First-principles data

Task: estimate the LDA result for WTe2 (space group Cmce).
Answer: optical reflectance for 589 nm light 50.29 %, index of refraction at 589 nm 3.982, extinction coefficient at 589 nm 2.687, index of refraction at 193 nm 1.827 and extinction coefficient at 193 nm 2.165

Q: What does r2SCAN give for Ca2FeCuO4 (space group Cmmm)?
A: The optical reflectance for 589 nm light is 10.32 %, the index of refraction at 589 nm is 1.854, the extinction coefficient at 589 nm is 0.352, the index of refraction at 193 nm is 1.723 and the extinction coefficient at 193 nm is 0.724.

Q: What does r2SCAN give for Sr2Co2GeSi (space group P4mm)?
A: The optical reflectance for 589 nm light is 42.15 %, the index of refraction at 589 nm is 2.000, the extinction coefficient at 589 nm is 2.197, the index of refraction at 193 nm is 1.459 and the extinction coefficient at 193 nm is 1.344.

Q: What does optPBE-vdW give for TaFeGa5 (space group P4/mmm) (-1.5% biaxial strain in the (001) plane)?
A: The optical reflectance for 589 nm light is 51.21 %, the index of refraction at 589 nm is 3.270, the extinction coefficient at 589 nm is 2.928, the index of refraction at 193 nm is 1.268 and the extinction coefficient at 193 nm is 3.064.

Q: What does PBEsol give for La2Pt4InCd3 (space group P-4m2)?
A: The optical reflectance for 589 nm light is 56.55 %, the index of refraction at 589 nm is 1.938, the extinction coefficient at 589 nm is 3.034, the index of refraction at 193 nm is 1.202 and the extinction coefficient at 193 nm is 1.659.

Task: estimate the PBEsol result for NbAg5 (space group P4/mmm) (at the lattice parameters of ZrAg5).
Answer: optical reflectance for 589 nm light 67.54 %, index of refraction at 589 nm 1.747, extinction coefficient at 589 nm 3.739, index of refraction at 193 nm 1.064 and extinction coefficient at 193 nm 1.549

Q: What does TASK give for Pd3Au3In2 (space group Pmmm) (uniaxial [001] strain of -1.5%)?
A: The optical reflectance for 589 nm light is 61.28 %, the index of refraction at 589 nm is 2.374, the extinction coefficient at 589 nm is 3.625, the index of refraction at 193 nm is 1.445 and the extinction coefficient at 193 nm is 1.727.

Task: estimate the r2SCAN result for W3VMn8 (space group P3m1).
Answer: optical reflectance for 589 nm light 62.14 %, index of refraction at 589 nm 3.218, extinction coefficient at 589 nm 4.026, index of refraction at 193 nm 1.014 and extinction coefficient at 193 nm 2.683

Task: estimate the r2SCAN result for RuAg3Co2 (space group P3m1) (at the lattice parameters of RuNi3Co2).
Answer: optical reflectance for 589 nm light 73.44 %, index of refraction at 589 nm 2.446, extinction coefficient at 589 nm 4.996, index of refraction at 193 nm 1.057 and extinction coefficient at 193 nm 1.764

Task: estimate the LAK result for AlB2-type NbB2 (space group P6/mmm) (shear strain of +4.5% between the [11-20] and [0001] directions).
Answer: optical reflectance for 589 nm light 70.34 %, index of refraction at 589 nm 2.058, extinction coefficient at 589 nm 4.290, index of refraction at 193 nm 2.430 and extinction coefficient at 193 nm 1.914

Task: estimate the PBEsol result for Hf2ZrN2 (space group R3m) (at 5 GPa).
Answer: optical reflectance for 589 nm light 55.40 %, index of refraction at 589 nm 2.709, extinction coefficient at 589 nm 3.247, index of refraction at 193 nm 2.296 and extinction coefficient at 193 nm 1.841

Task: estimate the r2SCAN result for Ni5AgP (space group P4/mmm).
Answer: optical reflectance for 589 nm light 61.10 %, index of refraction at 589 nm 2.438, extinction coefficient at 589 nm 3.640, index of refraction at 193 nm 1.591 and extinction coefficient at 193 nm 1.637

Task: estimate the r2SCAN-L result for MnS2 (space group Fmm2).
Answer: optical reflectance for 589 nm light 31.94 %, index of refraction at 589 nm 3.091, extinction coefficient at 589 nm 1.196, index of refraction at 193 nm 1.359 and extinction coefficient at 193 nm 1.218
Measurements on MnS2 (hauerite, Pa-3) find a refractive index of 2.69 (single crystal, at 671 nm, lithium light).

Task: estimate the PBEsol result for RhCo3Ag3Au (space group P-4m2) (at the lattice parameters of RhCo3Ag3Cu).
Answer: optical reflectance for 589 nm light 67.83 %, index of refraction at 589 nm 2.332, extinction coefficient at 589 nm 4.230, index of refraction at 193 nm 1.135 and extinction coefficient at 193 nm 1.523

Task: estimate the rev-vdW-DF2 result for HCl (space group Fm-3m) (at 1.5 GPa).
Answer: optical reflectance for 589 nm light 39.53 %, index of refraction at 589 nm 3.823, extinction coefficient at 589 nm 1.424, index of refraction at 193 nm 0.105 and extinction coefficient at 193 nm 0.870

Task: estimate the PBEsol result for WTi3S4Se4 (space group R3m).
Answer: optical reflectance for 589 nm light 34.29 %, index of refraction at 589 nm 2.421, extinction coefficient at 589 nm 1.742, index of refraction at 193 nm 1.606 and extinction coefficient at 193 nm 1.820

Q: What does AM05 give for ε-W2C (+2% equibiaxial strain in (11-20))?
A: The optical reflectance for 589 nm light is 53.60 %, the index of refraction at 589 nm is 3.486, the extinction coefficient at 589 nm is 3.151, the index of refraction at 193 nm is 2.260 and the extinction coefficient at 193 nm is 2.293.

Task: estimate the r2SCAN result for Sc2Zr3N4 (space group P-3m1).
Answer: optical reflectance for 589 nm light 38.69 %, index of refraction at 589 nm 1.595, extinction coefficient at 589 nm 1.916, index of refraction at 193 nm 2.241 and extinction coefficient at 193 nm 1.637

Q: What does r2SCAN give for Ga5N3As2 (space group I4/mmm)?
A: The optical reflectance for 589 nm light is 48.78 %, the index of refraction at 589 nm is 2.609, the extinction coefficient at 589 nm is 2.711 and the index of refraction at 193 nm is 1.368.

Task: estimate the r2SCAN result for MgCu2SiS2TeSe (space group Cc).
Answer: optical reflectance for 589 nm light 19.20 %, index of refraction at 589 nm 2.436, extinction coefficient at 589 nm 0.503, index of refraction at 193 nm 2.247 and extinction coefficient at 193 nm 1.831

Q: What does PBEsol give for simple cubic BaBiO3 (at 8 GPa)?
A: The optical reflectance for 589 nm light is 2.028 %, the index of refraction at 589 nm is 1.322, the extinction coefficient at 589 nm is 0.074, the index of refraction at 193 nm is 2.366 and the extinction coefficient at 193 nm is 1.053.

Q: What does r2SCAN-L give for HI (space group Fm-3m) (at 1.5 GPa)?
A: The optical reflectance for 589 nm light is 72.67 %, the index of refraction at 589 nm is 3.479, the extinction coefficient at 589 nm is 5.555, the index of refraction at 193 nm is 2.391 and the extinction coefficient at 193 nm is 0.219.

Q: What does PBEsol give for HfZr2Pt4As4 (space group Pm)?
A: The optical reflectance for 589 nm light is 51.30 %, the index of refraction at 589 nm is 3.982, the extinction coefficient at 589 nm is 2.808, the index of refraction at 193 nm is 2.111 and the extinction coefficient at 193 nm is 2.157.

Task: estimate the PBEsol result for TaNi6Cd (space group P4/mmm) (-3% equibiaxial strain in (001)).
Answer: optical reflectance for 589 nm light 62.22 %, index of refraction at 589 nm 2.733, extinction coefficient at 589 nm 3.873, index of refraction at 193 nm 1.210 and extinction coefficient at 193 nm 1.992